Computed values

| formula | system | method | remark | result |
|---|---|---|---|---|
| O vacancy with 2 added H atoms near the amorphous Al₂O₃/amorphous InGaZn₄O₇ interface | distance from interface 1 into the amorphous InGaZn₄O₇: 6.4 Å | DFT-r2SCAN | one site in one model; the passivant doesn't stay bonded at the defect; this method missed its lab check | length of the O-H bond, charge +4 0.994 angstrom; harmonic O-H stretch frequency at charge +4 3159 1/cm; anharmonic ν(O-H), q = +4 2795 1/cm; harmonic O-D bond-stretching wavenumber, charge state q = +4 2299 1/cm; anharmonic fundamental O–²H stretch wavenumber, charge state +4 2111 1/cm |
| an O vacancy with added 2 H near the interface of amorphous Al2O3 on amorphous InGaZnO4 | 2.0 Å into the amorphous Al2O3 from interface 2 | DFT-r2SCAN | one site in one model; the passivant doesn't stay bonded at the defect; its depth differs with its charge; this method missed its lab check | length of the O-H bond, charge +4 0.970 angstrom; harmonic O-H stretch frequency at charge +4 3662 1/cm; anharmonic ν(O-H), q = +4 3466 1/cm; harmonic O-D bond-stretching wavenumber, charge state q = +4 2666 1/cm; anharmonic fundamental O–²H stretch wavenumber, charge state +4 2562 1/cm |
| O vacancy with 2 added H atoms near the amorphous Al₂O₃/amorphous InGa₃Zn₂O₈ interface | distance from interface 2 into the amorphous Al₂O₃: 0.4 Å | DFT-r2SCAN | one site in one model; the passivant doesn't stay bonded at the defect; this method missed its lab check | length of the O-H bond, charge +4 0.979 angstrom; harmonic O-H stretch frequency at charge +4 3439 1/cm; anharmonic ν(O-H), q = +4 3172 1/cm; harmonic O-D bond-stretching wavenumber, charge state q = +4 2504 1/cm; anharmonic fundamental O–²H stretch wavenumber, charge state +4 2363 1/cm |
| O vacancy with 2 added H atoms near the amorphous HfO₂/amorphous In₃GaZn₂O₈ interface | distance from interface 1 into the amorphous In₃GaZn₂O₈: 2.9 Å | DFT-r2SCAN | one site in one model; the passivant doesn't stay bonded at the defect; this method missed its lab check | length of the O-H bond, charge +4 0.994 angstrom; harmonic O-H stretch frequency at charge +4 3190 1/cm; anharmonic ν(O-H), q = +4 2838 1/cm; harmonic O-D bond-stretching wavenumber, charge state q = +4 2322 1/cm; anharmonic fundamental O–²H stretch wavenumber, charge state +4 2140 1/cm |
| O vacancy with 2 H added, near the interface between amorphous SiO₂ and the amorphous InGaZnO₄ beneath it (model 2) | distance from interface 2 into the amorphous InGaZnO₄: 1.3 Å | DFT-r2SCAN | one site in one model; the passivant doesn't stay bonded at the defect; this method missed its lab check | length of the O-H bond, charge +4 0.997 angstrom; harmonic O-H stretch frequency at charge +4 3096 1/cm; anharmonic ν(O-H), q = +4 2708 1/cm; harmonic O-D bond-stretching wavenumber, charge state q = +4 2254 1/cm; anharmonic fundamental O–²H stretch wavenumber, charge state +4 2054 1/cm |
| V_O with added H near the a-HfO₂/a-InGa₃Zn₂O₈ interface | distance from interface 2 into the amorphous HfO₂: 0.1 Å | DFT-r2SCAN | one site in one model; the passivant doesn't stay bonded at the defect; this method missed its lab check | length of the O-H bond, charge +3 1.023 angstrom; harmonic O-H stretch frequency at charge +3 2568 1/cm; anharmonic ν(O-H), q = +3 1940 1/cm; harmonic O-D bond-stretching wavenumber, charge state q = +3 1870 1/cm; anharmonic fundamental O–²H stretch wavenumber, charge state +3 1541 1/cm |
| Al on In's site with added H near the interface of amorphous Al2O3 on amorphous In3GaZn2O8 | 6.6 Å into the amorphous In3GaZn2O8 from interface 1 | DFT-r2SCAN | one site in one model; this method missed its lab check | length of the O-H bond, charge +1 1.007 angstrom; harmonic O-H stretch frequency at charge +1 2892 1/cm; anharmonic ν(O-H), q = +1 2386 1/cm; harmonic O-D bond-stretching wavenumber, charge state q = +1 2105 1/cm; anharmonic fundamental O–²H stretch wavenumber, charge state +1 1852 1/cm |
| O vacancy with added 2 H near the interface of orthorhombic Hf0.5Zr0.5O2(100) on amorphous SiO2 | depth into orthorhombic Hf₀.₅Zr₀.₅O₂ from interface 1: 0.3 Å | DFT-r2SCAN | one site in one model; the passivant doesn't stay bonded at the defect; this method missed its lab check | length of the O-H bond, charge +4 0.969 angstrom; harmonic O-H stretch frequency at charge +4 3685 1/cm; anharmonic ν(O-H), q = +4 3498 1/cm; harmonic O-D bond-stretching wavenumber, charge state q = +4 2683 1/cm; anharmonic fundamental O–²H stretch wavenumber, charge state +4 2583 1/cm |
| an O dangling bond (backed by two Hf) with added H near the interface of amorphous HfO2 on monolayer WSe2 | 1.1 Å into the amorphous HfO2 from interface 1 | r²SCAN+rVV10 | one site in one model; this method missed its lab check | length of the O-H bond, charge 0 0.967 angstrom; harmonic O-H stretch frequency at charge 0 3715 1/cm; anharmonic ν(O-H), q = 0 3526 1/cm; harmonic O-D bond-stretching wavenumber, charge state q = 0 2704 1/cm; anharmonic fundamental O–²H stretch wavenumber, charge state 0 2604 1/cm |
| an O vacancy with added 2 H near the interface of monoclinic HfO2(001) on amorphous SiO2 | 0.5 Å into the monoclinic HfO2 from interface 2 | DFT-r2SCAN | one site in one model; this method missed its lab check | length of the O-H bond, charge +2 0.969 angstrom; harmonic O-H stretch frequency at charge +2 3711 1/cm; anharmonic ν(O-H), q = +2 3529 1/cm; harmonic O-D bond-stretching wavenumber, charge state q = +2 2701 1/cm; anharmonic fundamental O–²H stretch wavenumber, charge state +2 2605 1/cm |
| a Si dangling bond (backed by three O) with added OH near the interface of SiO2 on the polar faces of 4H-SiC | 4.6 Å into the amorphous SiO2 from interface 1, the Si face, (0001), of 4H-SiC against SiO2 | DFT-r2SCAN | one site in one model; this method missed its lab check | length of the O-H bond, charge 0 0.967 angstrom; harmonic O-H stretch frequency at charge 0 3675 1/cm; anharmonic ν(O-H), q = 0 3451 1/cm; harmonic O-D bond-stretching wavenumber, charge state q = 0 2675 1/cm; anharmonic fundamental O–²H stretch wavenumber, charge state 0 2557 1/cm |
| N_O + H near the interface of amorphous HfO₂ on amorphous InGaZn₄O₇ | distance from interface 1 into the amorphous InGaZn₄O₇: 2.7 Å | DFT-r2SCAN | one site in one model; the passivant doesn't stay bonded at the defect; this method missed its lab check | length of the O-H bond, charge +4 1.037 angstrom; harmonic O-H stretch frequency at charge +4 2338 1/cm; harmonic O-D bond-stretching wavenumber, charge state q = +4 1702 1/cm; anharmonic fundamental O–²H stretch wavenumber, charge state +4 1294 1/cm |
| Si dangling bond (backed by two N and one O) with added OH near the interface of Si4O5N2 on Si(001) | distance from interface 1 into the amorphous Si₄O₅N₂: 4.1 Å | DFT-r2SCAN | one site in one model; this method missed its lab check | length of the O-H bond, charge 0 0.960 angstrom; harmonic O-H stretch frequency at charge 0 3810 1/cm; anharmonic ν(O-H), q = 0 3632 1/cm; harmonic O-D bond-stretching wavenumber, charge state q = 0 2774 1/cm; anharmonic fundamental O–²H stretch wavenumber, charge state 0 2678 1/cm |
| near-interface Hf_In after H addition in a stack of amorphous Al₂O₃ on (001)-oriented bixbyite In₂O₃ | depth into In₂O₃ (bixbyite) from interface 1: 3.7 Å | DFT-r2SCAN | one site in one model; this method missed its lab check | length of the O-H bond, charge +2 0.982 angstrom; harmonic O-H stretch frequency at charge +2 3382 1/cm; anharmonic ν(O-H), q = +2 3121 1/cm; harmonic O-D bond-stretching wavenumber, charge state q = +2 2462 1/cm; anharmonic fundamental O–²H stretch wavenumber, charge state +2 2324 1/cm |